| formula | symmetry | method | result |
|---|---|---|---|
| NaGdSiS4 | P21 | r2SCAN | separation of the two highest valence bands in the VBM spin channel 0.03 eV |
| InUCl5 | C2/c | r2SCAN+U | mean In Bader volume 32.7 Å^3; mean U Bader volume 19.2 Å^3; mean Cl Bader volume 34.8 Å^3 |
| Ni8RhSe8 | Fm-3m | r2SCAN | d ln M/d ln V 1.00; incompressibility K 105 GPa |
| FeUSe3 | Cmcm | r2SCAN | elastic modulus c44 34.5 GPa; elastic modulus c55 45.3 GPa; elastic modulus c66 42.6 GPa |
| NaB3H8 (sodium octahydridotriborate) | Pmn21 | r2SCAN+rVV10 | shear modulus 10.2 GPa; Young's modulus 26.0 GPa; Poisson's ratio ν 0.27; theoretical density 1.10 g/cm^3; incompressibility K 18.4 GPa; A_U 0.36 |
| TbMo6S8 | R-3 | r2SCAN | absorptive part ε_2 of the interband dielectric function averaged from 800 to 2500 nm 3.0 |
| MnAuAl | P4/mmm | r2SCAN | real dielectric function ε_1(633 nm) -5.0; dielectric loss factor ε″ at 633 nm wavelength 17 |
| Ta3V3Ir2 | Pmm2 | r2SCAN | ε″ (interband, 0.5 eV) 88; ε″ (interband, 0.75 eV) 75; ε″ (interband, 1 eV) 56; ε″ (interband, 1.25 eV) 42; ε″ (interband, 1.5 eV) 41; ε″ (interband, 2 eV) 40 |
| PbPd(IO3)4 | P1 | r2SCAN | volume 16.2 Å^3/atom |
| Sc4Pd3Sn | R-3m | r2SCAN | per-atom electron population of the occupied Sn(5p) states 3.3; centre of gravity of the occupied Sn 5p states with respect to the Fermi energy -3.01 eV |
| La2PdPtAl2 | Pmc21 | r2SCAN | ε″ (interband, 3 eV) 12; ε″ (interband, 5 eV) 7.8 |
| YbCuGe | P63/mmc | r2SCAN | CIELAB lightness L* 83; a* value -1; b* 9; C* 9 |